Task: estimate the HSE06+D3 result for RhTeI (R3m).
Answer: calculated band gap 0.4 eV